Computed values

rutile TiO2, Fe_Ti defect, charge -1, spin 5/2, about D2h symmetry by r²SCAN on HSE06 geometries → spin population summed over all Fe atoms 4.15 electrons, spin population summed over all O atoms 0.70 electrons, spin population summed over all Ti atoms 0.15 electrons